Computed values

Compound & Symmetry & Theory & Remark & Result & observed \\
\hline
YPSe$_3$S & P$\bar{1}$ & r2SCAN+rVV10 & - & heat of formation -1.0 eV/atom & - \\
Y$_2$Au$_4$CdIn & P4/mmm & r2SCAN & - & Y 4d orbital occupancy per atom 2.3; band center ε_4d − E$_F$ of occupied Y states -2.90 eV; Au 5d orbital occupancy per atom 9.6; band center ε_5d − E$_F$ of occupied Au states -4.82 eV; Cd 4d orbital occupancy per atom 10; band center ε_4d − E$_F$ of occupied Cd states -9.13 eV & - \\
Sr2CoO4 & Cmce & r2SCAN+U & - & average Bader volume per Sr atom 16.0 Å^3; average Bader volume per Co atom 6.9 Å^3; average Bader volume per O atom 13.2 Å^3 & - \\
BiInS$_3$ & Ama2 & r2SCAN+rVV10 & - & average electron effective mass 0.36 m_0 & - \\
Tl$_2$Sc$_2$PaS$_6$ & C2/m & r2SCAN+rVV10 & - & conduction-band effective mass along b 1.8 m_0; electron effective mass at 7° from the a axis 2.1 m_0; electron effective mass m$_e$* at 7° from the (001) normal 3.5 m_0 & - \\
Ca$_3$Al$_5$ & Cmcm & r2SCAN & - & Re(ε) at 633 nm -0.23; imaginary part of the dielectric function at 633 nm 25 & - \\
ZnGeSe2 & P3m1 & r2SCAN+rVV10 & - & hull distance 82 meV atom⁻¹; cohesive energy 3.24 eV/atom; density 5.31 g/cm^3 & - \\
Ti2NiPtAl2 & P-6m2 & r2SCAN & - & d ln μ/d ln V of the magnetic moment μ 1.99; K 154 GPa & - \\
Ir$_2$Ga$_9$ & Pc & r2SCAN & metallic, and in good metals electrons carry most of the heat & B/G 1.82; longitudinal wave speed c$_L$ 4.52 km/s; v$_t$ 2.54 km/s; average sound velocity 2.83 km/s; Debye temperature 332 K; minimum lattice thermal conductivity 0.83 W/(m·K) & Debye temperature = 325 K (Rh2Ga9 type) \\
As5Se8 & F-43m & r2SCAN+rVV10 & metallic, and in good metals electrons carry most of the heat & B/G 5.41; longitudinal wave speed c$_L$ 3.10 km/s; v$_t$ 1.19 km/s; average sound velocity 1.35 km/s; Debye temperature 136 K; minimum lattice thermal conductivity 0.35 W/(m·K) & - \\
Hf2TiS4 & C2/m & r2SCAN & - & absolute value of the spin moment μ$_S$ at the Ti site (SOC included) 0.99 μB & - \\
Y$_3$PdIn$_3$Si$_2$ & P$\bar{6}$2m & r2SCAN & - & interband part of Im ε(ω) at a photon energy of 0.5 eV 31; interband part of Im ε(ω) at a photon energy of 0.75 eV 12; interband part of Im ε(ω) at a photon energy of 1 eV 19; interband part of Im ε(ω) at a photon energy of 1.25 eV 23; interband part of Im ε(ω) at a photon energy of 1.5 eV 25; interband part of Im ε(ω) at a photon energy of 2 eV 22 & - \\
Y$_2$Ru$_2$In & P4/mbm & r2SCAN & - & R at λ = 450 nm 56 %; R at λ = 550 nm 57 %; R at λ = 633 nm 58 %; R at λ = 650 nm 59 % & - \\
ScMg$_8$Pd$_6$ & R$\bar{3}$ & r2SCAN & - & density of states at the Fermi energy 0.37 per eV per atom & - \\
La$_2$CuTe & Cmcm & r2SCAN+rVV10 & - & volume 29 Å^3/atom & - \\
Ce$_8$Gd$_2$O$_{19}$ & P$\bar{4}$m2 & r2SCAN & - & average Bader volume per Ce atom 15.0 Å^3; average Bader volume per Gd atom 16.3 Å^3; average Bader volume per O atom 13.2 Å^3 & - \\
NbPd$_4$Cu & C2/m & r2SCAN & - & elastic stiffness constant C$_{44}$ 98.8 GPa; elastic stiffness constant C$_{55}$ 57.7 GPa; elastic stiffness constant C$_{66}$ 101 GPa; elastic stiffness constant C$_{15}$ -4.5 GPa; elastic stiffness constant C$_{25}$ 9.8 GPa; elastic stiffness constant C$_{35}$ -15.3 GPa & - \\
B$_{2}$Sc$_{2}$Zn & Cmmm, orthorhombic & r2SCAN & - & worst-axis ρ$_{0λ}$ 15.9 ×10⁻¹⁶ Ω m² & - \\
Ti4AuIn & Cmmm & r2SCAN & - & modulus of rigidity 45.6 GPa; E 122 GPa; Poisson ratio 0.34; density 7.92 g/cm^3; K 124 GPa; universal elastic anisotropy index 5.2 & - \\
Tl$_2$HfCl$_4$F$_2$ & C2/m & r2SCAN+rVV10 & - & electron DOS mass m$_{de}$ 1.6 m_0; conduction band effective density of states N$_c$ at 300 K 5.2e+19 per cm³; E$_{CB2}$ − E$_{CB1}$ 0.91 eV; effective mass of holes 1.8 m_0; hole density-of-states effective mass 7.4 m_0; effective density of states for holes at T = 300 K 5e+20 per cm³ & - \\
NaTlW2O8 & P2/c & r2SCAN & - & electron DOS mass m$_{de}$ 6.8 m_0; conduction band effective density of states N$_c$ at 300 K 4.5e+20 per cm³; E$_{CB2}$ − E$_{CB1}$ 0.00 eV; effective mass of holes 4.2 m_0; hole density-of-states effective mass 7.6 m_0; effective density of states for holes at T = 300 K 5.3e+20 per cm³ & - \\
Bi2MgMnO6 & R3 & r2SCAN+U & - & magnetic moment 0.0 μB/atom & - \\
Sr$_2$RuO$_4$ & I4$_1$/acd & r2SCAN & - & mean Bader effective charge Q$_B$ of Sr 1.59 e; mean Bader effective charge Q$_B$ of Ru 1.81 e; mean Bader effective charge Q$_B$ of O -1.25 e & - \\
KTmMgBr6 & P-31c & r2SCAN+rVV10 shifted to the HSE06 gap & 4f levels left out & photon energy hν at the 1 per micron onset of direct absorption 5.82 eV; computed absorption onset energy minus bandgap 0.09 eV; photon energy hν at the 10 per micron onset of direct absorption 5.93 eV; α$_{direct}$ at λ = 589 nm 0.00 per μm; ideal PCE at 0.5 μm absorber thickness (direct transitions only) 0.0 % & - \\